First-principles data

* TaHfCuTe₅ in C2/m: r²SCAN+rVV10 formation energy from the elements -0.54 eV atom⁻¹
* GaAg₃SiO₅ in P3̄m1: DFT-r2SCAN V/N 17.8 Å³/atom
* Be₄SiO₃N₂ in I4̄m2: DFT-HSE06 calculated electronic band gap 5.77 eV
* MoGaAs in Fdd2: DFT-HSE06 calculated electronic band gap 0.00 eV
* In₅Gd₃O₁₂ in Ia3̄d: DFT-r2SCAN bulk modulus K 141 GPa
* Ca3(O3)(SeO3)3 in P1: DFT-r2SCAN V/N 15.6 Å³/atom
* Sr2Ru2O7 in Ima2: DFT-HSE06 calculated electronic band gap 1.51 eV
* Ga3P4 in Pmn21: r²SCAN+rVV10 ρ_calc 4.01 g/cm³, energy relative to competing phases 48 meV per atom, cohesive energy 3.72 eV atom⁻¹, Fermi-level density of states 0.03 per eV per atom
* GaMg₂LaO₅ in P2₁/c: DFT-r2SCAN net magnetization 0.00 Bohr magnetons per atom
* Y2Si5 in Cmcm, no spin: DFT-r2SCAN V/N 20.0 Å³/atom
* TlYbZnCl7 in P-1: DFT-r2SCAN formation energy from the elements -1.63 eV atom⁻¹
* GaSiSb in R-3m: r²SCAN+rVV10 ρ_calc 4.76 g/cm³, energy relative to competing phases 157 meV per atom, cohesive energy 3.53 eV atom⁻¹, Fermi-level density of states 0.02 per eV per atom
* RuCuO₄ in Cmmm: r²SCAN+rVV10 calculated electronic band gap 0.00 eV
* Sc6Ge in P21: DFT-r2SCAN ρ_calc 3.50 g/cm³, energy relative to competing phases 61 meV per atom, cohesive energy 4.30 eV atom⁻¹, Fermi-level density of states 0.75 per eV per atom
* Co4Zn5 in I4/mmm: DFT-r2SCAN maximum on-site magnetic moment 1.67 μB, magnetization 0.66 T, magnitude of the spin polarization at the Fermi level 61 %, lowest energy among non-FM spin configurations, referenced to FM 32.3 meV per magnetic atom
* MnAs in P6₃/mmc: DFT-r2SCAN G-modulus 41 GPa, elastic modulus 104 GPa
* RuCo₃Y₂(011̄5) surface in R3̄m: DFT-r2SCAN specific surface energy 1.73 J/m2
* AlNi₂BiO₆ in C2: r²SCAN+U+rVV10 V/N 11.6 Å³/atom
* YC₃N₅ in P2₁/m: r²SCAN+rVV10 net magnetization 0.00 Bohr magnetons per atom
* InFeCuO₄ in P2/m: r²SCAN+U net magnetization 0.00 Bohr magnetons per atom
* Co₆Fe₆Er₂P₇(213̄1) surface in P6̄: DFT-r2SCAN specific surface energy 1.92 J/m2
* CaMnTiN3 in Cmcm: DFT-r2SCAN net magnetization 0.00 Bohr magnetons per atom
* SnPb₇Te₈ in Fm3̄m: GW (G₀W₀@r²SCAN) calculated electronic band gap 0.83 eV
* FeMnZr in P3m1: PBEsol+DMFT at 600 K with a fixed double counting, paramagnetic paramagnetic DMFT band gap 0.0 eV, DMFT mass enhancement 2.50, Sommerfeld constant per formula unit calculated within DMFT 40.7 mJ/(mol K²), DMFT instantaneous local magnetic moment 2.67 μB, long-time local moment from DMFT 1.80 μB